With r2SCAN, we obtain for CsAsIF3 (C2/m) a m* of holes at 20° from the normal to (001) of 0.91 m₀, a hole effective mass along the b axis of 4.6 m₀ and a valence-band hole effective mass at an angle of 20° to a of 24 m₀. Calculations on Ag2H2P2O7 (Fddd) with r2SCAN yield a hole effective mass along c of 4.5 m₀, a mh* (∥ a) of 5.2 m₀ and a hole effective mass along the b axis of 16 m₀. Calculations on Tb2O2Te (I4/mmm) with r2SCAN yield an effective mass of holes in the a–b plane of 0.32 m₀ and a hole effective mass along c of 4.6 m₀. Calculations on PaGeO4Cl (C2/m) with r2SCAN yield a hole effective mass along c of 0.65 m₀ and a mh* (⊥ bc plane) of 46 m₀. Calculations on Rb2CrCl3F (Immm) with r2SCAN+U+rVV10 yield a hole effective mass along the b axis of 0.72 m₀. With r2SCAN+rVV10, we obtain for KAgPS3 (C2/m) a hole effective mass along the b axis of 0.47 m₀, a hole effective mass along a direction 14° from [101] of 0.83 m₀ and a hole effective mass along a direction 10° from [10−1] of 3.1 m₀. Calculations on Sr8Sb5Br (I-4) with r2SCAN+rVV10 yield an effective mass of holes in the a–b plane of 0.57 m₀ and a hole effective mass along c of 0.84 m₀. With r2SCAN, we obtain for CaNpTcO6 (P-31c) an effective mass of holes in the a–b plane of 2.2 m₀ and a hole effective mass along c of 3.5 m₀. With r2SCAN+rVV10, we obtain for Cd2ZnTe2Se (Cmc21) a mh* (∥ a) of 0.39 m₀, a hole effective mass along the b axis of 0.90 m₀ and a hole effective mass along c of 1.3 m₀. With r2SCAN+rVV10, we obtain for C13H20O2 (Cc) a m* of holes at 17° from the normal to (001) of 3.9 m₀, a hole effective mass along the b axis of 21 m₀ and a valence-band hole effective mass at an angle of 17° to a of 22 m₀. Calculations on CsTmS2 (R-3m) with r2SCAN+rVV10 yield an effective mass of holes in the a–b plane of 0.65 m₀ and a hole effective mass along c of 4.9 m₀. Calculations on Na2Ga2O3 (C2/m) with r2SCAN yield a m* of holes at 2° from the normal to (001) of 0.62 m₀, a valence-band hole effective mass at an angle of 2° to a of 10 m₀ and a hole effective mass along the b axis of 30 m₀. With r2SCAN+rVV10, we obtain for Fr2FeSe2 (Ibam) a mh* (∥ a) of 7.5 m₀ and a hole effective mass along c of 22 m₀. Calculations on Li3Sc2VO6 (P-1) with r2SCAN+U yield a valence-band hole effective mass at an angle of 3° to a of 2.5 m₀, a hole mass mh at 6° off the b-axis of 30 m₀ and a m* of holes at 5° from the normal to (001) of 43 m₀. With r2SCAN, we obtain for Rb3Li2AuF9 (P-3m1) a hole effective mass along c of 41 m₀. Calculations on BaSr2MgBr8 (P2/m) with r2SCAN+rVV10 yield a hole effective mass along a direction 21° from [101] of 3.0 m₀, a hole effective mass along a direction 23° from [10−1] of 13 m₀ and a hole effective mass along the b axis of 18 m₀.